We ran DFT-PBE on ZrVC2 (P4/mmm) and found that its density of states within about 0.2 eV of the Fermi level is 0.493 states/eV per atom, its mean Fermi velocity is 3.905 10⁵ m/s, its Drude plasma energy (mean over directions) is 4.530 eV, its Drude plasma energy (in the basal plane) is 4.041 eV, its Drude plasma energy (along c) is 5.378 eV and its resistivity times mean free path, ρλ (mean over directions) is 10.50 10⁻¹⁶ Ω m².